When ordered CdS<sub>0.8</sub>Se<sub>0.2</sub> in Imm2 is calculated with Stillinger-Weber (force field), the V/N is 25.4 Å³ per atom.